First-principles data

reactant complex of the gas-phase reaction Si(CH3)3(NHSi(CH3)3) + Si(OH)(NH2)3 → Si(CH3)3(OSi(NH2)3) + Si(CH3)3(NH2), singlet; second reactant: a molecular model of a silanol on nitride; surface modeled: silicon nitride by r²SCAN-D4//ωB97X-D3(BJ) (remark: not checked against measurements) -> relative enthalpy at 298 K (vs. separated reactants) -36.4 kJ/mol